DFT results

Calculations on TaRh3Zn2 [P4/mmm] with r2SCAN meta-GGA yield a formation energy of -0.56 eV per atom.